Simulation summary

| Crystal | Space group | System | Functional | Remark | Result |
|---|---|---|---|---|---|
| LiO9Ru2Sr3 | P-3, No. 147 | Ca atom occupying a Sr lattice site (site 1 of 2), 1 in every 9 substituted | r²SCAN | doubtful: the cell's symmetry or starting geometry may have kept it from a lower structure | average distance from the impurity site to the 12 nearest atoms 2.721 angstrom |
| Np | P4/nmm | - | LDA+SOC | - | density of states within about 0.2 eV of the Fermi energy 2.447 states/eV per atom |
| Sc4Rh2AuCu | R-3m | - | HISS | - | density of states within about 0.2 eV of the Fermi energy 0.405 states/eV per atom |
| N4Ti3Zr | I4/mmm, No. 139 | C atom occupying a N lattice site (next to 4 Ti and 2 Zr), 1 in every 16 substituted | MS1 | - | density of states within about 0.4 eV of the Fermi energy 0.396 states/eV per atom |
| Al2Ga2TeSeS2 | Cm | - | PET-OMAD-S+D3(BJ) (machine-learned potential) | - | E_f -0.6 eV/atom |
| GeNi4Si11Zr12 | P1, No. 1 | - | HSE12s | - | density of states within about 0.4 eV of the Fermi energy 0.371 states/eV per atom |
| AgCaGaMg(110) | F-43m, No. 216 | 9.8 Å slab | LDA | doubtful | density of states within about 0.2 eV of the Fermi energy 0.393 states/eV per atom |
| Sn3Te4 | R-3m, No. 166 | As atom occupying a Sn lattice site (site 2 of 2), 1 in every 12 substituted | LDA | - | density of states within about 0.4 eV of the Fermi energy 0.490 states/eV per atom |
| BiIn2Ti5(100) | I4/mmm, No. 139 | 4.2 Å slab | HSE06 | doubtful: it includes the strain energy of another functional's geometry | surface formation energy 1.4 J/m2 |
| CdHgS2(10-10) | R-3m, No. 166 | 7.1 Å slab | r²SCAN | - | ionization energy 5.2 eV |
| NbO10TaV2 | P1, No. 1 | neutral missing O atom (site 7 of 10), 28-site supercell, all Δμ = 0 relative to the elemental phases | HSE06 | - | formation enthalpy 0.6 eV |
| copper aluminum ditelluride | Pm, No. 6 | two-dimensional crystal, 1 ML | HISS | - | ionization energy 5.3 eV |